[HSE06] Ga₂Al₃NP₄ (P1): mean distance from Ga to its nearest neighbour = 2.192 Å
[r2SCAN+D3(BJ)+SOC] Ca4Ir4SO13 (C2), far pair: density of states within about 0.4 eV of the Fermi level = 0.611 states/eV per atom
[PBEsol] PdCs₂I₂Cl₄(100) surface (I4/mmm), 16.1 Å film: electron affinity = 5.59 eV
[MACE-MPA-0 (machine-learned potential)] Fe6CoPtNi4 (Cm), neutral Pt-on-Ni antisite (site 1 of 4), 36-atom cell, from the pure elements: formation energy = -0.34 eV
[LDA] Al₃In₅As₈ (R3m), Sn_Al center (site 1 of 3), 1 in 9 (remark: doubtful): net spin moment of the cell = 0.236 μB, largest spin moment on one atom = 0.044 μB
[HSE12s] Zn₂HgCdSe₄ (Pm): theoretical band gap = 1.48 eV
[HSE06] PdMnO₄ (C2/m) (remark: not the ground state): mean electron effective mass = 0.87 m_e
[PBEsol] SnNb₂C (Cmcm): volume = 15.5 Å³/atom